Calculated properties

formula  symmetry  system  theory  distance between Zn and its nearest neighbor C in the 0 charge state [Å]
4H-silicon carbide  P63mc  zinc in an interstitial position  r2SCAN  1.86